Calculated properties

| formula | symmetry | system | theory | remark | result |
|---|---|---|---|---|---|
| LAO | I4/mcm | mobile holes (h⁺) | HSE06 + spin-orbit coupling | - | peak thermoelectric power factor per relaxation time at 300 K 39 ×10¹⁰ W/(m K² s); peak thermoelectric power factor per relaxation time at 600 K 74 ×10¹⁰ W/(m K² s); peak thermoelectric power factor per relaxation time at 900 K 92 ×10¹⁰ W/(m K² s) |
| ZnZrNb2O8 | P2 | n-type carriers | r²SCAN + spin-orbit coupling | - | peak thermoelectric power factor per relaxation time at 300 K 15 ×10¹⁰ W/(m K² s); peak thermoelectric power factor per relaxation time at 600 K 24 ×10¹⁰ W/(m K² s); peak thermoelectric power factor per relaxation time at 900 K 27 ×10¹⁰ W/(m K² s) |
| CdBeSe2 | I-42d | holes | r²SCAN + spin-orbit coupling | - | peak thermoelectric power factor per relaxation time at 300 K 7.9 ×10¹⁰ W/(m K² s); peak thermoelectric power factor per relaxation time at 600 K 26 ×10¹⁰ W/(m K² s); peak thermoelectric power factor per relaxation time at 900 K 44 ×10¹⁰ W/(m K² s) |
| ZnSiAsP | Cc | holes | r²SCAN + spin-orbit coupling | - | maximum power factor per unit relaxation time (PF/τ) for Seebeck magnitudes ≥ 100 μV/K at 300 K 9.2 ×10¹⁰ W/(m K² s); maximum power factor per unit relaxation time (PF/τ) for Seebeck magnitudes ≥ 100 μV/K at 600 K 42 ×10¹⁰ W/(m K² s) |
| Rb2U3O8(TeO3)2 | P-1 | n-type carriers | r²SCAN + spin-orbit coupling | The electrons are so heavy that they may hop rather than move in bands, which the calculation assumes | peak thermoelectric power factor per relaxation time at 300 K 2.3 ×10¹⁰ W/(m K² s); peak thermoelectric power factor per relaxation time at 600 K 2.6 ×10¹⁰ W/(m K² s); peak thermoelectric power factor per relaxation time at 900 K 2.4 ×10¹⁰ W/(m K² s) |
| SrBiCuSe3 | P21/m | mobile holes (h⁺) | HSE06 + spin-orbit coupling | - | peak thermoelectric power factor per relaxation time at 300 K 13 ×10¹⁰ W/(m K² s); peak thermoelectric power factor per relaxation time at 600 K 17 ×10¹⁰ W/(m K² s); peak thermoelectric power factor per relaxation time at 900 K 19 ×10¹⁰ W/(m K² s) |
| Ca2VO3(AsO4) | Cm | mobile holes (h⁺) | r²SCAN + spin-orbit coupling | - | peak thermoelectric power factor per relaxation time at 300 K 9.0 ×10¹⁰ W/(m K² s); peak thermoelectric power factor per relaxation time at 600 K 15 ×10¹⁰ W/(m K² s); peak thermoelectric power factor per relaxation time at 900 K 15 ×10¹⁰ W/(m K² s) |
| GeRuSe | Pmn21 | mobile holes (h⁺) | HSE06 + spin-orbit coupling | - | peak thermoelectric power factor per relaxation time at 300 K 37 ×10¹⁰ W/(m K² s); peak thermoelectric power factor per relaxation time at 600 K 96 ×10¹⁰ W/(m K² s); peak thermoelectric power factor per relaxation time at 900 K 130 ×10¹⁰ W/(m K² s) |
| tribarium silicate | I4/mcm | n-type carriers | HSE06 + spin-orbit coupling | - | peak thermoelectric power factor per relaxation time at 300 K 17 ×10¹⁰ W/(m K² s); peak thermoelectric power factor per relaxation time at 600 K 31 ×10¹⁰ W/(m K² s); peak thermoelectric power factor per relaxation time at 900 K 39 ×10¹⁰ W/(m K² s) |
| zinc nitride fluoride | Pna21 | mobile holes (h⁺) | HSE06 + spin-orbit coupling | - | peak thermoelectric power factor per relaxation time at 300 K 14 ×10¹⁰ W/(m K² s); peak thermoelectric power factor per relaxation time at 600 K 29 ×10¹⁰ W/(m K² s); peak thermoelectric power factor per relaxation time at 900 K 36 ×10¹⁰ W/(m K² s) |
| Cu2HgSnTe2Se2 | C2 | n-type carriers | HSE06 + spin-orbit coupling | - | peak thermoelectric power factor per relaxation time at 300 K 3.1 ×10¹⁰ W/(m K² s); peak thermoelectric power factor per relaxation time at 600 K 11 ×10¹⁰ W/(m K² s); peak thermoelectric power factor per relaxation time at 900 K 21 ×10¹⁰ W/(m K² s) |
| LaGaOS2 | Pbcm | holes | HSE06 + spin-orbit coupling | - | peak thermoelectric power factor per relaxation time at 300 K 11 ×10¹⁰ W/(m K² s); peak thermoelectric power factor per relaxation time at 600 K 22 ×10¹⁰ W/(m K² s); peak thermoelectric power factor per relaxation time at 900 K 30 ×10¹⁰ W/(m K² s) |
| TlHgAsS3 | Cmce | mobile holes (h⁺) | HSE06 + spin-orbit coupling | - | peak thermoelectric power factor per relaxation time at 300 K 11 ×10¹⁰ W/(m K² s); peak thermoelectric power factor per relaxation time at 600 K 24 ×10¹⁰ W/(m K² s); peak thermoelectric power factor per relaxation time at 900 K 33 ×10¹⁰ W/(m K² s) |
| Sr3MoO6 | C2/m | electrons | HSE06 + spin-orbit coupling | - | peak thermoelectric power factor per relaxation time at 300 K 15 ×10¹⁰ W/(m K² s); peak thermoelectric power factor per relaxation time at 600 K 34 ×10¹⁰ W/(m K² s); peak thermoelectric power factor per relaxation time at 900 K 44 ×10¹⁰ W/(m K² s) |
| Bi2MgSe4 | R-3m | mobile holes (h⁺) | HSE06 + spin-orbit coupling | - | maximum power factor per unit relaxation time (PF/τ) for Seebeck magnitudes ≥ 100 μV/K at 300 K 2.4 ×10¹⁰ W/(m K² s) |
| Bi12GeO20 | I23 | mobile holes (h⁺) | r²SCAN + spin-orbit coupling | - | peak thermoelectric power factor per relaxation time at 300 K 10 ×10¹⁰ W/(m K² s); peak thermoelectric power factor per relaxation time at 600 K 20 ×10¹⁰ W/(m K² s); peak thermoelectric power factor per relaxation time at 900 K 23 ×10¹⁰ W/(m K² s) |
| CaZnOSe | P63mc | mobile holes (h⁺) | HSE06 + spin-orbit coupling | - | peak thermoelectric power factor per relaxation time at 300 K 5.0 ×10¹⁰ W/(m K² s); peak thermoelectric power factor per relaxation time at 600 K 18 ×10¹⁰ W/(m K² s); peak thermoelectric power factor per relaxation time at 900 K 35 ×10¹⁰ W/(m K² s) |
| SiTeS | P21/c | holes | HSE06 + spin-orbit coupling | - | peak thermoelectric power factor per relaxation time at 300 K 12 ×10¹⁰ W/(m K² s); peak thermoelectric power factor per relaxation time at 600 K 19 ×10¹⁰ W/(m K² s); peak thermoelectric power factor per relaxation time at 900 K 21 ×10¹⁰ W/(m K² s) |
| CsTa(PO4)2 | C2/m | holes | HSE06 + spin-orbit coupling | The holes are so heavy that they may hop rather than move in bands, which the calculation assumes | peak thermoelectric power factor per relaxation time at 300 K 7.4 ×10¹⁰ W/(m K² s); peak thermoelectric power factor per relaxation time at 600 K 9.6 ×10¹⁰ W/(m K² s); peak thermoelectric power factor per relaxation time at 900 K 10 ×10¹⁰ W/(m K² s) |
| Cs2PdF6 | Fm-3m | n-type carriers | r²SCAN + spin-orbit coupling | The electrons are so heavy that they may hop rather than move in bands, which the calculation assumes | peak thermoelectric power factor per relaxation time at 300 K 11 ×10¹⁰ W/(m K² s); peak thermoelectric power factor per relaxation time at 600 K 11 ×10¹⁰ W/(m K² s); peak thermoelectric power factor per relaxation time at 900 K 9.0 ×10¹⁰ W/(m K² s) |
| La2O2(O2) | C2/m | electrons | r²SCAN + spin-orbit coupling | - | peak thermoelectric power factor per relaxation time at 300 K 15 ×10¹⁰ W/(m K² s); peak thermoelectric power factor per relaxation time at 600 K 33 ×10¹⁰ W/(m K² s); peak thermoelectric power factor per relaxation time at 900 K 42 ×10¹⁰ W/(m K² s) |
| zinc metastannate | R-3c | n-type carriers | HSE06 + spin-orbit coupling | - | peak thermoelectric power factor per relaxation time at 300 K 2.0 ×10¹⁰ W/(m K² s); peak thermoelectric power factor per relaxation time at 600 K 5.5 ×10¹⁰ W/(m K² s); peak thermoelectric power factor per relaxation time at 900 K 9.9 ×10¹⁰ W/(m K² s) |
| MgCdS2 | P3m1 | holes | HSE06 + spin-orbit coupling | - | peak thermoelectric power factor per relaxation time at 300 K 11 ×10¹⁰ W/(m K² s); peak thermoelectric power factor per relaxation time at 600 K 29 ×10¹⁰ W/(m K² s); peak thermoelectric power factor per relaxation time at 900 K 49 ×10¹⁰ W/(m K² s) |
| Ba2TaN3 | C2/c | n-type carriers | r²SCAN + spin-orbit coupling | - | peak thermoelectric power factor per relaxation time at 300 K 5.6 ×10¹⁰ W/(m K² s); peak thermoelectric power factor per relaxation time at 600 K 12 ×10¹⁰ W/(m K² s); peak thermoelectric power factor per relaxation time at 900 K 23 ×10¹⁰ W/(m K² s) |
| CaSnSiO5 | C2/c | mobile holes (h⁺) | r²SCAN + spin-orbit coupling | - | peak thermoelectric power factor per relaxation time at 300 K 15 ×10¹⁰ W/(m K² s); peak thermoelectric power factor per relaxation time at 600 K 21 ×10¹⁰ W/(m K² s); peak thermoelectric power factor per relaxation time at 900 K 22 ×10¹⁰ W/(m K² s) |
| AgGeBO4 | I-4 | n-type carriers | HSE06 + spin-orbit coupling | - | peak thermoelectric power factor per relaxation time at 300 K 2.7 ×10¹⁰ W/(m K² s); peak thermoelectric power factor per relaxation time at 600 K 7.4 ×10¹⁰ W/(m K² s); peak thermoelectric power factor per relaxation time at 900 K 13 ×10¹⁰ W/(m K² s) |
| La2GeI2 | R-3m | n-type carriers | HSE06 + spin-orbit coupling | - | peak thermoelectric power factor per relaxation time at 300 K 22 ×10¹⁰ W/(m K² s); peak thermoelectric power factor per relaxation time at 600 K 41 ×10¹⁰ W/(m K² s); peak thermoelectric power factor per relaxation time at 900 K 58 ×10¹⁰ W/(m K² s) |
| La2MgO4 | I4/mmm | n-type carriers | r²SCAN + spin-orbit coupling | - | peak thermoelectric power factor per relaxation time at 300 K 3.2 ×10¹⁰ W/(m K² s); peak thermoelectric power factor per relaxation time at 600 K 8.8 ×10¹⁰ W/(m K² s); peak thermoelectric power factor per relaxation time at 900 K 16 ×10¹⁰ W/(m K² s) |
| Ba3As2P | P-62m | holes | HSE06 + spin-orbit coupling | - | maximum power factor per unit relaxation time (PF/τ) for Seebeck magnitudes ≥ 100 μV/K at 300 K 3.3 ×10¹⁰ W/(m K² s) |
| AgScTe2 | P-3m1 | n-type carriers | r²SCAN + spin-orbit coupling | The undoped crystal's own electrons and holes change the coefficient by 10 μV/K or more up to 10¹⁸ per cm³ at 300 K, up to 10²⁰ at 600 K and up to 10²⁰ at 900 K, and the second set's often at heavier doping and lower temperature too. Those values, of which some even have their sign reversed, hang on the gap, and on giving electrons and holes the same relaxation time. r2SCAN usually makes a gap too narrow. HSE06 gives these bands a gap of 0.52 eV | maximum power factor per unit relaxation time (PF/τ) for Seebeck magnitudes ≥ 100 μV/K at 300 K 13 ×10¹⁰ W/(m K² s) |
| ZnAl2Se2S2 | C2 | n-type carriers | r²SCAN + spin-orbit coupling | - | maximum power factor per unit relaxation time (PF/τ) for Seebeck magnitudes ≥ 100 μV/K at 300 K 2.4 ×10¹⁰ W/(m K² s); maximum power factor per unit relaxation time (PF/τ) for Seebeck magnitudes ≥ 100 μV/K at 600 K 20 ×10¹⁰ W/(m K² s) |
| Al2Si2O7 | C2/c | n-type carriers | r²SCAN + spin-orbit coupling | - | peak thermoelectric power factor per relaxation time at 300 K 2.8 ×10¹⁰ W/(m K² s); peak thermoelectric power factor per relaxation time at 600 K 7.7 ×10¹⁰ W/(m K² s); peak thermoelectric power factor per relaxation time at 900 K 14 ×10¹⁰ W/(m K² s) |